Computed values

formula  case  functional  remark  isotropic HFCC of titanium-47 [MHz]  A_dip(⁴⁷Ti) (A∥ = A_iso + 2A_dip) [MHz]
rutile TiO2  Cr at the Ti position (Cr(Ti)), charge +1, spin 1/2, about C1 symmetry, nucleus: Ti with 6 O at 1.92 to 2.00 Å, 2.96 Å from the atom with the most spin  DD-PBE0 on HSE06 geometries  hardly checked against measurements for such a metal  -7.64  -0.62